orthorhombic Yb3Cu4Ge4 (Immm, No. 71) | r²SCAN | average Yb Bader charge 1.44 e | average Cu Bader charge -0.22 e | average Ge Bader charge -0.86 e